Zr-site Pt in amorphous Cu<sub>50</sub>Zr<sub>50</sub>, mean over sites | r2SCAN (remark: a learned potential made the glass) | Pt magmom 0 μ_B | first-neighbour distance of the Pt atom 2.68 angstrom
hexagonal zirconium in P6<sub>3</sub>/mmc, vacancy-assisted Pt migration, on Zr's site, paired with a vacancy of Zr | r2SCAN | m_Pt at the TS 0 μ_B | relaxation volume at the saddle point -17.1 Å³ | d<sub>min</sub>(Pt-Zr) at the TS 2.63 angstrom